Simulation summary

When Os2Al3 (I4/mmm) (stoichiometric crystal) is calculated with RPBE + transition-state theory with r²SCAN vibrations (remark: the same calculation in r2SCAN missed its lab check on diffusion in compounds; a lower path may exist; uses lower magnetic states in which it wasn't relaxed), the Arrhenius activation energy at 300 °C of the net-transport (not tracer) diffusivity of whole formula units (along c) is 5.40 eV, the log10 of the net-transport (not tracer) diffusivity of whole formula units in cm²/s at 100 °C (along c) is -72.8, the log10 of the net-transport (not tracer) diffusivity of whole formula units in cm²/s at 300 °C (along c) is -47.6 and the log10 of the net-transport (not tracer) diffusivity of whole formula units in cm²/s at 400 °C (along c) is -40.5.
When an O atom (bonded to 1 In, 1 Ga and 1 Zn; 2.95 Å from the defect) at an O vacancy (charge +2; the missing O was bonded to 2 Ga and 2 Zn; nearest metals Zn at 1.8 Å, Zn at 2.5 Å, Ga at 2.5 Å, Ga at 2.6 Å and Zn at 3.5 Å) in amorphous InGaZnO4 of low density (5.24 g/cm³) is calculated with r²SCAN (remark: not checked against measurements; a learned potential made the glass; includes a lasting rearrangement of the glass; without the cell's charged background, about 0.2 eV higher per unit of positive charge; with the core hole its sign may differ), the initial-state O 1s binding-energy shift (relative to its element's mean in the defect-free film) is 0.18 eV and the initial-state O 1s binding-energy shift (relative to the same atom without the defect) is -0.07 eV.
We ran harmonic transition-state theory on r²SCAN+rVV10//rev-vdW-DF2 on the reaction CH3CHO* → CH3CO* + H* on Ir(111) (remark: the same calculation in rev-vdW-DF2 missed its lab check on barriers; the saddle is mainly another motion than the bond's breaking) and found that its log10 of the forward rate constant in s⁻¹ (200 °C) is 11.2, its log10 of the forward rate constant in s⁻¹ (300 °C) is 11.5, its log10 of the forward rate constant in s⁻¹ (400 °C) is 11.7, its log10 of the backward rate constant in s⁻¹ (300 °C, per site at unit coverages) is 1.3 and its log10 of the reaction probability per collision from the gas (300 °C) is 0.0.
We ran CCSD(T)//ωB97X-D3(BJ) on the gas-phase dissociative ionization e⁻ + SnMeF2 → SnMeF⁺ + F + 2 e⁻ (remark: not checked against measurements) and found that its thermochemical threshold energy at 0 K is 12.28 eV.
We ran r²SCAN+rVV10 on wurtzite-type GaN with zinc substituted on 16.7% and niobium on 8.33% of the cation sites (0 GPa, Ga36Zn8Nb4N48 quasirandom supercell, single configuration) (remark: the same calculation in HSE06 missed its lab check) and found that its computed band gap (counting any defect levels) is 1.44 eV.
When an O atom (bonded to 3 In; 1.73 Å from the defect) at interstitial H (charge +1; as a hydroxyl; nearest metals Zn at 2.4 Å, In at 2.6 Å, Ga at 2.7 Å, In at 3.1 Å and In at 3.1 Å) in amorphous In-Ga-Zn oxide (In:Ga:Zn = 3:1:1) is calculated with LAK on r²SCAN geometries (remark: such values missed their lab check; a learned potential made the glass; the sign means little, as η is near 1), the quadrupole coupling C_Q of ¹⁷O is 2.54 MHz.
We ran LAK on r²SCAN geometries on Hf-doped SnO2 (P42/mnm, 3.12% of Sn sites substituted, 8.6×10²⁰ cm⁻³) (periodically repeated neutral dopants, lattice constants fixed at the undoped r2SCAN values, no SOC) (remark: not checked against measurements) and found that its shift of the valence band edge on doping (aligned at the host's cores) is 0.001 eV, its spectral weight kept by the valence band edge is 100 %, its share of the valence band edge on Hf is 0.0 %, its shift of the conduction band edge on doping (aligned at the host's cores) is 0.111 eV, its spectral weight kept by the conduction band edge is 97 % and its share of the conduction band edge on Hf is 0.6 %.
When an isolated neutral Cr–Sb atom pair (lowest-energy state found, classical scattering from the repulsive branch, as a function of c.m. collision energy) is calculated with scalar-relativistic Hartree-Fock (remark: not checked against measurements), the momentum-transfer cross section (at 100 eV) is 4.73 Å², the momentum-transfer cross section (at 300 eV) is 2.87 Å², the momentum-transfer cross section (at 1000 eV) is 1.47 Å² and the momentum-transfer cross section (at 3000 eV) is 0.768 Å².
We ran PBE0-D3(BJ)//ωB97X-D3(BJ) on gaseous RhCp(CO) and found that its energy of the triplet relative to the singlet is -0.2 kJ/mol.
When [Cu(NH2OH)(H2O)5]²⁺ = [Cu(NH2OH)(OH)(H2O)3]⁺ + H2O + H⁺ (aqueous) (ligand, in any protonation state: hydroxylamine) is calculated with PBE0-D3(BJ)/SMD//B3LYP-D4 with no outer waters and a literature proton hydration energy (remark: the same calculation in ωB97M-V/SMD missed its lab check; the method's mean absolute error on like measurements is 4.1 log units), the pKa at 25 °C is 4.0.
We ran r²SCAN+rVV10 on the polar Pca2₁ phase of Hf0.5Zr0.5O2 with 6.25 cat.% Ga and compensating vacancies on 1.56% of O sites ((111) film, -1% biaxial strain, one Hf15Zr15Ga2O63 SQS) and found that its mean Bader charge of Ga is 2.01 e, its mean Bader charge of Hf is 2.73 e, its mean Bader charge of Zr is 2.68 e and its mean Bader charge of O is -1.35 e.
We ran HSE06 on Sb on Cd's site in wurtzite CdS (P63mc) (remark: a further charge may be stable; a charge may not be stable) and found that its highest stable charge is 3 e.
When C substituting for B in cubic BAs (F-43m) (uncharged, spin moment 1 μB per defect, 1e20 defects per cm³) is calculated with PBEsol (partly with r²SCAN force constants) + T-matrix and Boltzmann transport (remark: the same calculation in r2SCAN missed its lab check; leaves out scattering by the defect's spin or reorientation; rough, as its electronic state depends on the k-points; sensitive to a small gap between the defect's levels), the mean phonon-defect scattering rate from the force-constant change alone (1.5 THz) is 0.16 ns⁻¹, the mean phonon-defect scattering rate from the force-constant change alone (2 THz) is 0.57 ns⁻¹, the mean phonon-defect scattering rate from the force-constant change alone (3 THz) is 3.9 ns⁻¹, the mean phonon-defect scattering rate from the force-constant change alone (4 THz) is 19 ns⁻¹, the mean phonon-defect scattering rate from the force-constant change alone (6 THz) is 26 ns⁻¹ and the mean phonon-defect scattering rate from the force-constant change alone (8 THz) is 29 ns⁻¹.
We ran r²SCAN on a C₃-back-bonded Si dangling bond near the polar-face interfaces of nitrided SiO2 with 4H-SiC (0.7 Å into the 4H-SiC from interface 1, the Si face, (0001), of 4H-SiC against nitrided SiO2, total charge 0, reaction: Si• + H2 → Si-H + H) (remark: one path at one site in one model; the end was held apart, and is no minimum; the same calculation in HSE06 missed its lab check) and found that its energy of the final state relative to the neutral dangling bond alone and H2 in the gas is 0.76 eV.
When a Cl atom (bonded to Mo, and to 2 Ru of the surface; one of 2 alike) of intact adsorbed MoO2Cl2 on clean Ru(0001) (θ = 0.99 nm⁻²) is calculated with PBEsol ΔSCF on r²SCAN+rVV10 geometries (remark: not checked against measurements; partly dissociated, with a bond stretched by over 18%; at best metastable, as a reacted form is lower), the core-level Cl 2p3/2 binding-energy shift (relative to Cl bonded to Mo in gaseous MoO2Cl2, after adding the adsorbate-free surface's work function) is -2.56 eV.
We ran LAK + Boltzmann transport with a constant mean free path on NaAuGe (Imm2) (crystal structure from r²SCAN, cell edges a, b, c in order of increasing length) (remark: the same calculation in r2SCAN missed its lab check; so anisotropic that a polycrystal's value can lie far from the mean) and found that its ordinary weak-field Hall coefficient at 295 K (negative if electron-like) (field along a) is 2.42 ×10⁻¹⁰ m³/C, its ordinary weak-field Hall coefficient at 295 K (negative if electron-like) (field along b) is 2.36 ×10⁻¹⁰ m³/C, its ordinary weak-field Hall coefficient at 295 K (negative if electron-like) (field along c) is 4.33 ×10⁻¹⁰ m³/C and its ordinary weak-field Hall coefficient at 295 K (negative if electron-like) (averaged over directions) is 3.04 ×10⁻¹⁰ m³/C.
We ran HSE06 on r²SCAN+rVV10 geometries on a proton bound to O at the head-to-tail 90° domain wall on (011) in polar orthorhombic (Pca21) HfO2 (a twin that exchanges b and c, by the operation (a,c,b), charge +1, defect at (0.25, 0.75, 0.75) of the non-polar parent's cell, 3-fold O site, one defect per 74 Å² of wall, wall moving with oxygen staying in its cation tetrahedron) (remark: not checked against measurements; the periodic cell distorts the wall's potential step; the wall slides freely from some places; uncorrected for its images' field, which can attract the wall) and found that its highest overall climb for the wall to pass the defect (easier direction) is 0.383 eV and its highest overall climb for the wall to pass the defect (harder direction) is 0.616 eV.
We ran r²SCAN+rVV10//rev-vdW-DF2 on adsorbed Ta(CH3)2(NH2)Cl2 on ε-TaN(10-11) (N termination) (remark: the same calculation in rev-vdW-DF2 missed its lab check; some starts fell apart, so it may be short-lived) and found that its formation energy (against Ta(s), CH4(g), HCl(g), NH3(g) and H2(g)) is -4.92 eV.
When the reaction CNH2* → CNH* + H* on Mo(110) is calculated with r²SCAN+rVV10//rev-vdW-DF2 (remark: not checked against measurements), the reaction energy (each species adsorbed separately) is -0.77 eV.
We ran transition-state theory on optB88-vdW//r²SCAN+rVV10 on the reaction Si2H6 → SiH2(SiH3)* + H* (opening one of the surface's Si-Si bonds) on Si(100)-(2×1), with one H on each dimer atom (1.18 nm² cell, gas at 10 Pa) (remark: r2SCAN+rVV10 missed its lab check on sticking probabilities; with estimated vibrations) and found that its log10 of the rate constant of the reaction from the adsorbed state in s⁻¹ (250 °C) is -7.9.
We ran r²SCAN on the extrinsic stacking fault on (111) in InAs (F-43m) (spacing between periodic images d = 56 Å) (remark: not checked against measurements; a shift away from the gap comes only from the repetition) and found that its computed band gap narrowing is -0.003 eV, its valence band edge relative to the perfect crystal's is 0.008 eV and its conduction band edge relative to the perfect crystal's is 0.011 eV.
When SiF2I(ads) → SiFI(ads) + F(ads) on NiSi(111) with mixed Ni/Si termination is calculated with optB88-vdW//rev-vdW-DF2 (remark: the same calculation in rev-vdW-DF2 missed its lab check), the activation barrier from the adsorbed reactant is 0.81 eV.
We ran HSE06 on Na interstitial migration in θ-Al2O3 (C2/m) (path: the lowest for long-range travel along one line, charge +1) (remark: a rival form or path lies close; not checked against measurements) and found that its lowest principal value of the saddle's elastic dipole less the ground state's orientation average (positive if it expands the crystal) is -1.2 eV, its middle principal value of the saddle's elastic dipole less the ground state's orientation average (positive if it expands the crystal) is 2.7 eV and its highest principal value of the saddle's elastic dipole less the ground state's orientation average (positive if it expands the crystal) is 3.5 eV.
When a lone Sn atom on a free-standing graphene membrane with a divacancy, 4 of its perimeter carbon atoms being replaced by N is calculated with rev-vdW-DF2 on r²SCAN+rVV10 geometries (remark: not checked against measurements; leaving the opening costs more), the barrier to pass through the sheet from where it lands is 3.40 eV.
We ran PBE0-D3(BJ)/SMD//B3LYP-D4 on HF2⁻-mediated Si–O bond scission in the SiO2 model cluster Si(OH)3-OSiH3 in water (2 additional explicit water molecules, 1 M etchant, associative mechanism) (remark: this method missed its lab check) and found that its Gibbs energy barrier at 25 °C (largest rise from the reactants or any minimum reached first) is 49.4 kJ/mol and its log10 of the Eyring rate per bond in s⁻¹ (25 °C, 1 mol/L of etchant) is 4.1.
We ran r²SCAN on Au interstitial migration in c-In2O3 (path: the lowest for long-range travel, charge +1) (remark: not checked against measurements) and found that its migration barrier is 0.99 eV, its migration volume (positive if pressure raises the barrier) is 4.5 Å³, its slope of the migration barrier with tensile biaxial strain in the (001) plane (minimum over orientations) is -111 meV/%, its slope of the migration barrier with tensile biaxial strain in the (001) plane (maximum over orientations) is 12 meV/%, its slope of the migration barrier with tensile strain under uniaxial stress along [110] (minimum over orientations) is -83 meV/% and its slope of the migration barrier with tensile strain under uniaxial stress along [110] (maximum over orientations) is 46 meV/%.
We ran r²SCAN on Ni substituting for N in Ti2N (P42/mnm) and found that its magnetic moment of Ni is 0.0 μB, its relaxation volume is 13.8 Å³ and its shortest Ni-Ti distance is 2.15 Å.
We ran transition-state theory on RPBE//r²SCAN+rVV10 on the reaction AsH3(g) → AsH2* + H* (dissociative adsorption; AsH2 goes to the Si atom and H to the Ge atom) at the two atoms of one dimer (bare Si and bare Ge) on clean 2×1 surface of pseudomorphic Si0.75Ge0.25(001) with the Si in-plane lattice parameter (in-plane strain −1.0%) (surface cell area 2.36 nm²) (remark: r2SCAN+rVV10 missed its lab check on barriers; one random arrangement of the alloy) and found that its log10 of the rate of crossing the barrier in s⁻¹ (from the gas at 1 Torr, per free site, 400 °C) is -0.3, its log10 of the rate of crossing the barrier in s⁻¹ (from the gas at 1 Torr, per free site, 600 °C) is 0.3, its log10 of the rate of crossing the barrier in s⁻¹ (from the gas at 1 Torr, per free site, 800 °C) is 0.8, its log10 of the rate of crossing the barrier in s⁻¹ (from the gas at 1 Torr, per free site, 1000 °C) is 1.1, its log10 of the rate constant of crossing the barrier in s⁻¹ (from the adsorbed state, 400 °C) is 7.9 and its log10 of the rate constant of crossing the barrier in s⁻¹ (from the adsorbed state, 600 °C) is 9.0.
When Gd–Ti co-doped polar o-phase ZrO2 (Pca2_1) with Gd on 12.5% and Ti on 6.25% of cation sites, compensated by vacancies on 3.12% of O sites (zero external stress, single Zr26Gd4Ti2O62 SQS cell, concerted ferroelectric switching by O migration across the cation layers via Pbcm) is calculated with HSE06 on r²SCAN+rVV10 geometries (remark: the polar phase is strongly distorted; 4f levels left out), the computed band gap (at the transition state) is 4.69 eV.
When the second transition state in the aqueous cleavage of the Ge-H bond of GeH(GeH3)F-H (a cluster model of germanium) by water (3 further explicit waters, in pure water, associative path; at this point: Ge-H breaks and 4 H transfers) is calculated with ωB97M-V/SMD//B3LYP-D4, the Ge-H Wiberg bond order (bond to the leaving group) is 0.43, the intrinsic atomic orbital charge on the central Ge is 0.94 e and the intrinsic atomic orbital charge on the leaving H is -0.26 e.
We ran r²SCAN+rVV10//rev-vdW-DF2 on the reaction Al(CH3)2(Cp)* → Al(CH3)2* + (Cp)* on Al/Ni-terminated NiAl(110) (remark: the same calculation in rev-vdW-DF2 missed its lab check; no saddle was found on the path) and found that its energy of the proposed path's top above the adsorbed reactant is 0.10 eV and its energy of the proposed path's top relative to the gas-phase reactant is -1.54 eV.
We ran ωB97X-D3(BJ) on the product complex of the gas-phase ligand exchange Pt(CH3)2(cod) + AlH3 → PtH(CH3)(cod) + AlH2(CH3) (singlet; cod: 1,5-cyclooctadiene) and found that its Pt-C distance (bond that the reaction breaks) is 4.01 Å, its Pt-C Mayer bond order (bond that the reaction breaks) is 0.00, its Al-H distance (bond that the reaction breaks) is 1.79 Å, its Al-H Mayer bond order (bond that the reaction breaks) is 0.45, its Pt-H distance (bond that the reaction forms) is 1.77 Å and its Pt-H Mayer bond order (bond that the reaction forms) is 0.47.